DFT results

DFT-PBEsol predicts that Ag2Sn (Cmcm) (with the lattice vectors of Ag2Al) has a Debye temperature Θ_D from the average sound velocity of 267.4 K. G0W0+BSE gives C3H5NTe2 (P-1) a lowest direct exciton binding energy of 1.178 eV, a lowest bright exciton energy of 3.323 eV and a n(589 nm) with excitonic effects of 2.094. HISS gives RhCo3Ni2Ga6 (I4/mmm) (remark: doubtful) a magnetization M of 0.4 μ_B/atom. PET-OMat-S (machine-learned potential) gives Rh3Tl4 (R-3m) an average volume per atom of 21 Å^3/atom.